Formula, System, Theory, Remark, Result
Ru substitution for Ni at the (110) TB in MnP-type NiSi, one segregated atom for every 0.68 nm² of boundary, RPBE, not checked against measurements; the fracture surfaces are metastable, "free-surface minus interface segregation energy per solute atom (Rice-Wang, negative = embrittling), with the most stable site on either fracture surface 0.18 eV"
fcc Cu symmetric tilt Σ5 (310)/[001] GB with Co solute, one segregated atom for every 0.81 nm² of boundary, DFT-r2SCAN, only its sign was checked against measurements, "free-surface minus interface segregation energy per solute atom (Rice-Wang, negative = embrittling), with the most stable site on either fracture surface 0.11 eV; segregation-induced change in ideal work of fracture per unit area, solute at its most stable site on either fracture surface 0.02 J/m^2"